First-principles data

According to r2SCAN+rVV10, monoclinic Sn3LaSe6 [P21/m] has a DOS at EF of 0.28 per eV per atom.